formula & symmetry & method & energy of mixing from GaAlAs2 and GaAlP2 in the Cm structure [meV/atom] \\
\hline
AlGaAsP & No. 8 & r²SCAN+D3(BJ) & 1.966 \\